Simulation summary

compound  symmetry  theory  remark  net spin moment [μB per atom]
Eu3Cu2Se4  P-1  r²SCAN  the magnetic order is undecided  2.26
monoclinic Co3B2  P21/c  r²SCAN  the magnetic order is undecided  0.39
Zn6FeGaO9  P63/mmc  r²SCAN+U  -  0.00
orthorhombic Cs2NaBi  Cmcm  r²SCAN  -  0.00